Task: estimate the DFT-r2SCAN result for Ca₆GaSn₂ (P6̄2m, #189).
Answer: width of hyperbolic range 0.73 eV and mean interband ε2 from 800 to 2500 nm 11